[LDA] IrAg2F6 in P-31m, Co_Ag, 1 out of 6 (remark: doubtful: it includes the strain energy of another functional's geometry): substitution energy E_sub = -0.7 eV
[LDA] stannite Cu2HgGeS4 in I-42m, Mo substituting for Hg, 1 in 4 (remark: doubtful: it includes the strain energy of another functional's geometry): substitution energy E_sub = 1.3 eV
[r2SCAN] Co3B2O6 kotoite, Al_Co (site 1 of 2), 1 out of 12 (remark: not the ground state): substitution energy E_sub = -3.7 eV
[HSE06] AlIn3PAs3 in Pmm2, Ga_Al, 1 out of 4 (remark: doubtful: it includes the strain energy of another functional's geometry): substitution energy E_sub = 0.4 eV
[mBEEF] A15 V3Ge in Pm-3n, Mg_Ge, 1 out of 8 (remark: doubtful: it includes the strain energy of another functional's geometry): substitution energy E_sub = 3.4 eV
[SevenNet-0 (machine-learned potential)] VAg3S3Se in R3m, Pb_Ag, 1 out of 12: substitution energy E_sub = -0.4 eV
[PET-OMat-S+D3(BJ) (machine-learned potential)] ringwoodite (dimagnesium silicate), Rh_Mg, 1 out of 8: substitution energy E_sub = 5.9 eV
[SevenNet-l3i5 (machine-learned potential)] Fe3Al (triiron aluminide) in P4/mmm, Mo_Fe (next to 4 Al and 10 Fe), 1 out of 24: substitution energy E_sub = 0.6 eV